Calculated properties

hydroxylated monoclinic ZrO2(-111), with 4.5 bridging OH per nm², carrying the product of O-H* + Mo(NtBu)2(NMe2)2 → O-Mo(NtBu)2(NMe2)* + HNMe2, reaction Mo(NtBu)2(NMe2)* + H2 → MoH(NtBu)2* + HNMe2, 1.33 nm² cell | optB88-vdW//r²SCAN+rVV10 (remark: not checked against measurements) | activation barrier (from the adsorbed state) 1.71 eV | transition-state energy (relative to the separated reactants) 1.60 eV | reaction energy (from the separated reactants to the adsorbed products) -0.02 eV | reaction energy (from the separated reactants to the separated products) 0.94 eV | desorption energy of the gaseous product 0.96 eV
amorphous Si3N4 with 4.3 NH2 and 4.3 NH per nm², reaction C8H18O3P* + H2O → OctPO3H2 + OH* at a full inhibitor layer of octylphosphonic acid (bound by OctPO3H2 + NH2* → PC8H18O3* + NH3; 4.3 per nm²), 1.16 nm² cell | ωB97M-V//r²SCAN+rVV10 (remark: r2SCAN+rVV10 missed its lab check on layers' densities and losses; its edge-sharing tetrahedra may be unusually reactive; one patch of a glass that a learned potential made; the slab has a lower form) | activation barrier (from the adsorbed state) 1.36 eV | transition-state energy (relative to the separated reactants) 1.13 eV | reaction energy (from the separated reactants to the adsorbed products) 0.07 eV | reaction energy (from the separated reactants to the separated products) 2.17 eV | desorption energy of the gaseous product 2.10 eV
clean TiN (100) facet, reaction C4H7O2* → C3H7* + CO2 at a full inhibitor layer of butanoic acid (bound by nPrCOOH → C4H7O2* + ½ H2; 5.6 per nm²), A = 1.78 nm² per cell | rev-vdW-DF2//r²SCAN+rVV10 (remark: r2SCAN+rVV10 missed its lab check on layers' densities and losses; a higher saddle may lie on the way) | activation barrier 3.09 eV
native oxide of Co metal (wurtzite CoO(0001) model, 5.7 bridging OH groups per nm²), reaction O-[C6H11]* + MoCl5 → O-MoCl4* + [C6H11]Cl* at a full inhibitor layer of 3-hexyne (bound by hexyne + H* → C6H11*; 2.8 per nm²), A = 1.40 nm² per cell | rev-vdW-DF2//r²SCAN+rVV10 (remark: not checked against measurements; a higher saddle may lie on the way; an unconfirmed saddle; other bonds change too; the adsorbed precursor is ionized, so this holds only at about one per cell; this method nearly closes the oxide's gap) | activation barrier (from the adsorbed state) 2.65 eV
bare TiSi₂ (C54) (001), reaction C5H13O2Si* + H2O → C5H14O2Si + OH* at a full inhibitor layer of trimethoxy(propyl)silane (bound by Si(nPr)(OMe)3 → SiC5H13O2* + CH3O*; 1.3 per nm²), A = 1.57 nm² per cell | RPBE//r²SCAN+rVV10 (remark: r2SCAN+rVV10 missed its lab check on layers' densities and losses; the slab has a lower form) | activation barrier (from the adsorbed state) 0.68 eV | transition-state energy (relative to the separated reactants) 0.12 eV | reaction energy (from the separated reactants to the adsorbed products) -0.65 eV | reaction energy (from the separated reactants to the separated products) -0.98 eV | desorption energy of the gaseous product -0.33 eV
bare W(110), reaction C6H13F3NSi* → C3H4F3* + C3H9NSi* at a full inhibitor layer of (dimethylamino)dimethyl(3,3,3-trifluoropropyl)silane (bound by SiMe2(C2H4CF3)(NMe2) → SiC6H13NF3* + CH3*; 1.3 per nm²), 1.48 nm² cell | RPBE//r²SCAN+rVV10 (remark: r2SCAN+rVV10 missed its lab check on layers' densities and losses) | activation barrier 0.76 eV
H–Si(110) (every top-layer Si singly H-terminated), reaction Si-H* + RuCp2 → Si-Ru(C5H5)* + CpH (RuCp2 = bis(cyclopentadienyl)ruthenium), A = 1.25 nm² per cell | optB88-vdW//r²SCAN+rVV10 (remark: r2SCAN+rVV10 missed its lab check on barriers) | activation barrier (from the adsorbed state) 2.23 eV | transition-state energy (relative to the separated reactants) 1.68 eV
amorphous HfO₂ surface bearing 6.7 OH groups per nm², reaction OctSH → C8H17S* + H* (by S-H scission; OctSH = 1-octanethiol), A = 2.39 nm² per cell | ωB97M-V//r²SCAN+rVV10 (remark: r2SCAN+rVV10 missed its lab check on barriers; one patch of a glass that a learned potential made) | activation barrier (from the adsorbed state) 0.56 eV | transition-state energy (relative to the separated reactants) -1.09 eV
amorphous Al₂O₃ surface bearing 7.2 OH groups per nm², reaction SiPh(OMe)3 → SiPh(OMe)2* + OMe* (with one of the surface's OH pulled off it and onto the Si, so that the unit has no bond to the surface; SiPh(OMe)3 = trimethoxy(phenyl)silane), A = 2.22 nm² per cell | HSE06-D3(BJ)//r²SCAN+rVV10 (remark: r2SCAN+rVV10 missed its lab check on barriers; a higher saddle may lie on the way; one patch of a glass that a learned potential made; the slab has a lower form) | activation barrier (from the adsorbed state) 1.16 eV | transition-state energy (relative to the separated reactants) -0.54 eV
bare Cu(110), reaction MoCl5 → MoCl5* (between the inhibitors) at a full inhibitor layer of aniline (bound by aniline → C6H6N* + ½ H2; 3.7 per nm²), 1.08 nm² cell | rev-vdW-DF2//r²SCAN+rVV10 (remark: not checked against measurements; the adsorbed precursor is ionized, so this holds only at about one per cell; the top may be a constrained point on the way into the layer) | activation barrier (from the adsorbed state) 0.44 eV
clean (0001) facet of Ru, reaction Cu(dmap)2 → C10H23CuN2O2* + H* (by C-H scission; Cu(dmap)2 = bis(1-dimethylamino-2-propoxo)copper), A = 1.57 nm² per cell | rev-vdW-DF2//r²SCAN+rVV10 (remark: r2SCAN+rVV10 missed its lab check on barriers; other bonds change too; the adsorbed molecule has a nearly broken bond) | activation barrier (from the adsorbed state) 0.74 eV
α-cristobalite SiO2(101) with 4.9 NH2 per nm², reaction N-H* + Hf(NEtMe)4 → N-Hf(NEtMe)3* + HNEtMe (Hf(NEtMe)4 = tetrakis(ethylmethylamido)hafnium), 1.63 nm² cell | optB88-vdW//r²SCAN+rVV10 (remark: r2SCAN+rVV10 missed its lab check on barriers; the slab has a lower form; the surface is metastable, as it has a lower form) | activation barrier (from the adsorbed state) 0.44 eV | transition-state energy (relative to the separated reactants) -0.69 eV
GaN(0001) with θ(OH) = 0.75 and θ(H₂O) = 0.25 per top-layer Ga atom, reaction O-H* + MoO2Cl2 → O-MoO2Cl* + HCl, A = 1.05 nm² per cell | r²SCAN+rVV10 (remark: this method missed its lab check on barriers; a lower path may exist; includes a rearrangement of the surface; other bonds change too; the polar slab has an unscreened field; the slab has a lower form) | activation barrier (from the adsorbed state) 1.11 eV
Ge(100)-(2×1), with one H on each dimer atom, reaction Ge-H* + SnCl4 → Ge-SnCl3* + HCl, 1.28 nm² cell | rev-vdW-DF2//r²SCAN+rVV10 (remark: r2SCAN+rVV10 missed its lab check on barriers; an approximate top, which may be no true saddle) | activation barrier (from the adsorbed state) 0.94 eV | transition-state energy (relative to the separated reactants) 0.57 eV
amorphous TiO₂ (4.1 OH/nm²) after the reaction O-H* + Ru(PhEt)(Et-chd) → O-Ru(PhEt)(Et-chd·H)*, reaction Ru(PhEt)(Et-chd·H)* + H2 → Ru(Et-chd·H)(H2)* + PhEt (with the co-reactant's H-H bond parted), A = 1.46 nm² per cell | HSE06-D3(BJ)//r²SCAN+rVV10 (remark: not checked against measurements; a lower path may exist; an approximate top, which may be no true saddle; one patch of a glass that a learned potential made; the precursor's own reaction is doubtful) | activation barrier (from the adsorbed state) 1.23 eV | transition-state energy (relative to the separated reactants) 1.11 eV
bare cubic TaN(100), distorted, reaction Ru(acac)3 → C15H20O6Ru* + H* (by C-H scission, on the surface's metal atoms; Ru(acac)3 = tris(acetylacetonato)ruthenium), A = 1.54 nm² per cell | optB88-vdW//r²SCAN+rVV10 (remark: r2SCAN+rVV10 missed its lab check on barriers; crowded by its periodic images; its electronic state is in doubt; the adsorbed molecule has a nearly broken bond; the ideal slab's distortion is peculiar to this cell) | activation barrier (from the adsorbed state) 0.73 eV